Simulation summary

hexagonal ZrPtGa (P-62c, hexagonal), geometry optimized at the r²SCAN level / HSE06 + Boltzmann transport with a constant mean free path (remark: the same calculation in r2SCAN missed its lab check; so anisotropic that a polycrystal's value can lie far from the mean) / ordinary weak-field Hall coefficient at 295 K (negative if electron-like) (field along a) -6.25 ×10⁻¹⁰ m³/C / ordinary weak-field Hall coefficient at 295 K (negative if electron-like) (field along c) -25.1 ×10⁻¹⁰ m³/C / ordinary weak-field Hall coefficient at 295 K (negative if electron-like) (averaged over directions) -12.5 ×10⁻¹⁰ m³/C
LaOs4As12 (Im-3), r2SCAN structure / r2SCAN + spin-orbit coupling + Boltzmann transport with a constant mean free path (remark: the same calculation in r2SCAN missed its lab check) / ordinary weak-field Hall coefficient at 295 K (negative if electron-like) 15.0 ×10⁻¹⁰ m³/C
tetragonal LaNiPO (P4/nmm, tetragonal), geometry optimized at the r²SCAN level / LAK + Boltzmann transport with a constant mean free path (remark: the same calculation in r2SCAN missed its lab check; a component's sign depends on the scattering that is assumed; so anisotropic that a polycrystal's value can lie far from the mean; numerically unsure, as it hardly conducts in one direction) / ordinary weak-field Hall coefficient at 295 K (negative if electron-like) (field along a) 0.020 ×10⁻¹⁰ m³/C / ordinary weak-field Hall coefficient at 295 K (negative if electron-like) (field along c) -0.964 ×10⁻¹⁰ m³/C / ordinary weak-field Hall coefficient at 295 K (negative if electron-like) (averaged over directions) -0.308 ×10⁻¹⁰ m³/C
tetragonal Ca<sub>2</sub>SnGe<sub>2</sub> (P4/mbm, tetragonal), geometry optimized at the r²SCAN level / LAK + Boltzmann transport with a constant relaxation time (remark: the same calculation in r2SCAN missed its lab check on Hall coefficients for a constant mean free path) / ordinary weak-field Hall coefficient at 295 K (negative if electron-like) (field along a) -0.751 ×10⁻¹⁰ m³/C / ordinary weak-field Hall coefficient at 295 K (negative if electron-like) (field along c) 5.41 ×10⁻¹⁰ m³/C / ordinary weak-field Hall coefficient at 295 K (negative if electron-like) (averaged over directions) 1.30 ×10⁻¹⁰ m³/C
orthorhombic Sc<sub>3</sub>RhC<sub>4</sub> (Immm, orthorhombic), r²SCAN geometry, a < b < c setting / r2SCAN + Boltzmann transport with a constant relaxation time (remark: this method missed its lab check on Hall coefficients for a constant mean free path; the lattice has imaginary phonons at 295 K in one or more functionals; a component's sign depends on the scattering that is assumed; so anisotropic that a polycrystal's value can lie far from the mean) / ordinary weak-field Hall coefficient at 295 K (negative if electron-like) (field along a) 0.423 ×10⁻¹⁰ m³/C / ordinary weak-field Hall coefficient at 295 K (negative if electron-like) (field along b) 5.04 ×10⁻¹⁰ m³/C / ordinary weak-field Hall coefficient at 295 K (negative if electron-like) (field along c) 3.12 ×10⁻¹⁰ m³/C / ordinary weak-field Hall coefficient at 295 K (negative if electron-like) (averaged over directions) 2.86 ×10⁻¹⁰ m³/C
orthorhombic KAu<sub>3</sub>Sn<sub>3</sub> (Pmmn, orthorhombic), r²SCAN geometry, a < b < c setting / r2SCAN + Boltzmann transport with a constant mean free path (remark: this method missed its lab check; the bands' parts of the mean Hall coefficient nearly cancel, so unequal scattering could change even its sign) / ordinary weak-field Hall coefficient at 295 K (negative if electron-like) (field along a) 0.752 ×10⁻¹⁰ m³/C / ordinary weak-field Hall coefficient at 295 K (negative if electron-like) (field along b) -2.40 ×10⁻¹⁰ m³/C / ordinary weak-field Hall coefficient at 295 K (negative if electron-like) (field along c) -0.990 ×10⁻¹⁰ m³/C / ordinary weak-field Hall coefficient at 295 K (negative if electron-like) (averaged over directions) -0.878 ×10⁻¹⁰ m³/C
B1 scandium monosulfide, geometry optimized at the r²SCAN level / HSE06 + Boltzmann transport with a constant relaxation time (remark: the same calculation in r2SCAN missed its lab check on Hall coefficients for a constant mean free path) / ordinary weak-field Hall coefficient at 295 K (negative if electron-like) -1.78 ×10⁻¹⁰ m³/C
orthorhombic CuPtAsS<sub>2</sub> (Cmc2<sub>1</sub>, orthorhombic), r2SCAN-optimized geometry with lattice parameters a < c < b / r2SCAN + Boltzmann transport with a constant mean free path (remark: this method missed its lab check; its Fermi surface is small, so slight doping could change this greatly; it has a gap, or nearly one, in some functional, so may be no metal) / ordinary weak-field Hall coefficient at 295 K (negative if electron-like) (field along a) -483 ×10⁻¹⁰ m³/C / ordinary weak-field Hall coefficient at 295 K (negative if electron-like) (field along b) -212 ×10⁻¹⁰ m³/C / ordinary weak-field Hall coefficient at 295 K (negative if electron-like) (field along c) -119 ×10⁻¹⁰ m³/C / ordinary weak-field Hall coefficient at 295 K (negative if electron-like) (averaged over directions) -271 ×10⁻¹⁰ m³/C
monoclinic calcium diantimonide (CaSb<sub>2</sub>) (P2<sub>1</sub>/m, monoclinic), relaxed using the r2SCAN functional, b the shortest axis and c the longest / r2SCAN + spin-orbit coupling + Boltzmann transport with a constant relaxation time (remark: the same calculation in r2SCAN missed its lab check on Hall coefficients for a constant mean free path; without dispersion, so weakly bound layers or chains may lie too far apart; a component's sign depends on the scattering that is assumed; so anisotropic that a polycrystal's value can lie far from the mean) / ordinary weak-field Hall coefficient at 295 K (negative if electron-like) (averaged over directions) 24.3 ×10⁻¹⁰ m³/C
Au<sub>3</sub>Zn (R2), DFT structure at the r2SCAN level, a axis longest and c shortest / PBEsol + Boltzmann transport with a constant relaxation time (remark: the same calculation in r2SCAN missed its lab check on Hall coefficients for a constant mean free path) / ordinary weak-field Hall coefficient at 295 K (negative if electron-like) (field along a) 0.828 ×10⁻¹⁰ m³/C / ordinary weak-field Hall coefficient at 295 K (negative if electron-like) (field along b) 5.32 ×10⁻¹⁰ m³/C / ordinary weak-field Hall coefficient at 295 K (negative if electron-like) (field along c) 4.32 ×10⁻¹⁰ m³/C / ordinary weak-field Hall coefficient at 295 K (negative if electron-like) (averaged over directions) 3.49 ×10⁻¹⁰ m³/C
orthorhombic Sc<sub>3</sub>OsC<sub>4</sub> (Immm, orthorhombic), r²SCAN geometry, a < b < c setting / LAK + Boltzmann transport with a constant mean free path (remark: the same calculation in r2SCAN missed its lab check; the mean Hall coefficient's sign depends on the scattering that is assumed; so anisotropic that a polycrystal's value can lie far from the mean) / ordinary weak-field Hall coefficient at 295 K (negative if electron-like) (field along a) -1.78 ×10⁻¹⁰ m³/C / ordinary weak-field Hall coefficient at 295 K (negative if electron-like) (field along b) 3.11 ×10⁻¹⁰ m³/C / ordinary weak-field Hall coefficient at 295 K (negative if electron-like) (field along c) -2.47 ×10⁻¹⁰ m³/C / ordinary weak-field Hall coefficient at 295 K (negative if electron-like) (averaged over directions) -0.382 ×10⁻¹⁰ m³/C
tetragonal LaCuSb<sub>2</sub> (P4/nmm, tetragonal), geometry optimized at the r²SCAN level / PBEsol + Boltzmann transport with a constant mean free path (remark: the same calculation in r2SCAN missed its lab check; without dispersion, so weakly bound layers or chains may lie too far apart; the mean Hall coefficient's sign depends on the scattering that is assumed; so anisotropic that a polycrystal's value can lie far from the mean) / ordinary weak-field Hall coefficient at 295 K (negative if electron-like) (field along a) 11.9 ×10⁻¹⁰ m³/C / ordinary weak-field Hall coefficient at 295 K (negative if electron-like) (field along c) 5.32 ×10⁻¹⁰ m³/C / ordinary weak-field Hall coefficient at 295 K (negative if electron-like) (averaged over directions) 9.68 ×10⁻¹⁰ m³/C
cubic Ni<sub>2</sub>TiIn (Fm-3m, cubic), geometry optimized at the r²SCAN level / HSE06 + Boltzmann transport with a constant relaxation time (remark: the same calculation in r2SCAN missed its lab check on Hall coefficients for a constant mean free path; the lattice has imaginary phonons at 295 K in one or more functionals; the mean Hall coefficient's sign depends on the scattering that is assumed) / ordinary weak-field Hall coefficient at 295 K (negative if electron-like) 1.09 ×10⁻¹⁰ m³/C
orthorhombic Sr<sub>2</sub>PbGe<sub>2</sub> (Cmmm, orthorhombic), r2SCAN-optimized geometry with lattice parameters a < c < b / HSE06 + Boltzmann transport with a constant mean free path (remark: the same calculation in r2SCAN missed its lab check; a component's sign depends on the scattering that is assumed) / ordinary weak-field Hall coefficient at 295 K (negative if electron-like) (field along a) 3.58 ×10⁻¹⁰ m³/C / ordinary weak-field Hall coefficient at 295 K (negative if electron-like) (field along b) 0.480 ×10⁻¹⁰ m³/C / ordinary weak-field Hall coefficient at 295 K (negative if electron-like) (field along c) 6.11 ×10⁻¹⁰ m³/C / ordinary weak-field Hall coefficient at 295 K (negative if electron-like) (averaged over directions) 3.39 ×10⁻¹⁰ m³/C
tetragonal Ba<sub>3</sub>Rh<sub>4</sub>Ge<sub>16</sub> (I4/mmm, tetragonal), geometry optimized at the r²SCAN level / PBEsol + Boltzmann transport with a constant mean free path (remark: the same calculation in r2SCAN missed its lab check) / ordinary weak-field Hall coefficient at 295 K (negative if electron-like) (field along a) -2.34 ×10⁻¹⁰ m³/C / ordinary weak-field Hall coefficient at 295 K (negative if electron-like) (field along c) 1.73 ×10⁻¹⁰ m³/C / ordinary weak-field Hall coefficient at 295 K (negative if electron-like) (averaged over directions) -0.981 ×10⁻¹⁰ m³/C
tetragonal Nb<sub>5</sub>Pd<sub>4</sub>P<sub>4</sub> (I4/m, tetragonal), geometry optimized at the r²SCAN level / LAK + Boltzmann transport with a constant relaxation time (remark: the same calculation in r2SCAN missed its lab check on Hall coefficients for a constant mean free path) / ordinary weak-field Hall coefficient at 295 K (negative if electron-like) (field along a) 0.910 ×10⁻¹⁰ m³/C / ordinary weak-field Hall coefficient at 295 K (negative if electron-like) (field along c) 11.5 ×10⁻¹⁰ m³/C / ordinary weak-field Hall coefficient at 295 K (negative if electron-like) (averaged over directions) 4.43 ×10⁻¹⁰ m³/C
monoclinic Pd<sub>3</sub>Bi<sub>2</sub>Se<sub>2</sub> (C2/m, monoclinic), DFT structure at the r2SCAN level, a axis longest and c shortest / PBEsol + Boltzmann transport with a constant relaxation time (remark: the same calculation in r2SCAN missed its lab check on Hall coefficients for a constant mean free path; the mean Hall coefficient's sign depends on the scattering that is assumed) / ordinary weak-field Hall coefficient at 295 K (negative if electron-like) (averaged over directions) 2.91 ×10⁻¹⁰ m³/C
tetragonal BaZn<sub>2</sub>Sn<sub>2</sub> (P4/nmm, tetragonal), geometry optimized at the r²SCAN level / LAK + Boltzmann transport with a constant mean free path (remark: the same calculation in r2SCAN missed its lab check; may not be converged; so anisotropic that a polycrystal's value can lie far from the mean) / ordinary weak-field Hall coefficient at 295 K (negative if electron-like) (field along a) 10.8 ×10⁻¹⁰ m³/C / ordinary weak-field Hall coefficient at 295 K (negative if electron-like) (field along c) 1.94 ×10⁻¹⁰ m³/C / ordinary weak-field Hall coefficient at 295 K (negative if electron-like) (averaged over directions) 7.87 ×10⁻¹⁰ m³/C
hexagonal Y<sub>3</sub>Ni<sub>7</sub>B<sub>2</sub> (P6<sub>3</sub>/mmc, hexagonal), geometry optimized at the r²SCAN level / r2SCAN + spin-orbit coupling + Boltzmann transport with a constant relaxation time (remark: the same calculation in r2SCAN missed its lab check on Hall coefficients for a constant mean free path) / ordinary weak-field Hall coefficient at 295 K (negative if electron-like) (field along a) -3.67 ×10⁻¹⁰ m³/C / ordinary weak-field Hall coefficient at 295 K (negative if electron-like) (field along c) -2.55 ×10⁻¹⁰ m³/C / ordinary weak-field Hall coefficient at 295 K (negative if electron-like) (averaged over directions) -3.29 ×10⁻¹⁰ m³/C
orthorhombic ZrNiSi (Pnma, orthorhombic), relaxed using the r2SCAN functional, b the shortest axis and c the longest / HSE06 + Boltzmann transport with a constant relaxation time (remark: the same calculation in r2SCAN missed its lab check on Hall coefficients for a constant mean free path) / ordinary weak-field Hall coefficient at 295 K (negative if electron-like) (field along a) -169 ×10⁻¹⁰ m³/C / ordinary weak-field Hall coefficient at 295 K (negative if electron-like) (field along b) 42.7 ×10⁻¹⁰ m³/C / ordinary weak-field Hall coefficient at 295 K (negative if electron-like) (field along c) 90.6 ×10⁻¹⁰ m³/C / ordinary weak-field Hall coefficient at 295 K (negative if electron-like) (averaged over directions) -11.8 ×10⁻¹⁰ m³/C
tetragonal Nb<sub>4</sub>N<sub>5</sub> (I4/m, tetragonal), geometry optimized at the r²SCAN level / r2SCAN + spin-orbit coupling + Boltzmann transport with a constant relaxation time (remark: the same calculation in r2SCAN missed its lab check on Hall coefficients for a constant mean free path; so anisotropic that a polycrystal's value can lie far from the mean) / ordinary weak-field Hall coefficient at 295 K (negative if electron-like) (field along a) -1.41 ×10⁻¹⁰ m³/C / ordinary weak-field Hall coefficient at 295 K (negative if electron-like) (field along c) -6.38 ×10⁻¹⁰ m³/C / ordinary weak-field Hall coefficient at 295 K (negative if electron-like) (averaged over directions) -3.07 ×10⁻¹⁰ m³/C
orthorhombic SrCd<sub>2</sub> (Imma, orthorhombic), r²SCAN geometry, a < b < c setting / r2SCAN + Boltzmann transport with a constant relaxation time (remark: this method missed its lab check on Hall coefficients for a constant mean free path) / ordinary weak-field Hall coefficient at 295 K (negative if electron-like) (field along a) -2.64 ×10⁻¹⁰ m³/C / ordinary weak-field Hall coefficient at 295 K (negative if electron-like) (field along b) 6.96 ×10⁻¹⁰ m³/C / ordinary weak-field Hall coefficient at 295 K (negative if electron-like) (field along c) 2.31 ×10⁻¹⁰ m³/C / ordinary weak-field Hall coefficient at 295 K (negative if electron-like) (averaged over directions) 2.21 ×10⁻¹⁰ m³/C
dhcp lanthanum, geometry optimized at the r²SCAN level / LAK + Boltzmann transport with a constant mean free path (remark: the same calculation in r2SCAN missed its lab check; the structure isn't fully relaxed; the lattice has imaginary phonons at 295 K in one or more functionals) / ordinary weak-field Hall coefficient at 295 K (negative if electron-like) (field along a) -2.06 ×10⁻¹⁰ m³/C / ordinary weak-field Hall coefficient at 295 K (negative if electron-like) (field along c) -3.72 ×10⁻¹⁰ m³/C / ordinary weak-field Hall coefficient at 295 K (negative if electron-like) (averaged over directions) -2.61 ×10⁻¹⁰ m³/C
rocksalt yttrium monosulfide (Fm-3m, cubic), geometry optimized at the r²SCAN level / r2SCAN + spin-orbit coupling + Boltzmann transport with a constant relaxation time (remark: the same calculation in r2SCAN missed its lab check on Hall coefficients for a constant mean free path) / ordinary weak-field Hall coefficient at 295 K (negative if electron-like) -2.23 ×10⁻¹⁰ m³/C